{"formula": "Ag3NO4", "sg": "P-43m", "xc": "AM05", "Poisson's ratio from the Hill-averaged bulk and shear moduli": 0.461, "polycrystalline longitudinal sound velocity [km s⁻¹]": 3.997, "transverse wave speed c_T in a polycrystalline solid [km s⁻¹]": 1.072, "Debye temperature from elastic constants [K]": 155.1}